Computed values

With HSE06 ΔSCF on r2SCAN+rVV10 geometries, we obtain for a C atom (bonded to 3 H and C; 2.6 Å above the adsorbate-free surface's top heavy atom; one of 2 alike) of intact adsorbed AlEt3 on β-Si$_{3}$N$_{4}$(0001) surface with 6.0 F and 6.0 NH per nm² (adsorbate coverage of 0.67 per nm²) (remark: its lab check passed, but had no case like this; at best metastable, as a reacted form is lower) a C 1s BE (vs. E$_{vac}$ of the adsorbate-free surface, one-point calibration to experiment) of 289.19 eV.